Within r2SCANh, KHf2N3 [I4/mmm, No. 139] is found to have a formation energy of -1.61 eV/atom.